Calculated properties

YGa2 (P6/mmm), at 1 gigapascals by DFT-PBEsol → ρλ figure of merit for basal-plane transport 13.15 10⁻¹⁶ Ω m², ρλ along the c-axis 17.29 10⁻¹⁶ Ω m²
AgSn2 (Fm-3m) by PW91 (remark: doubtful) → density of states within about 0.2 eV of the Fermi energy 0.572 states/eV per atom, Fermi-surface average of vF 9.923 10⁵ m/s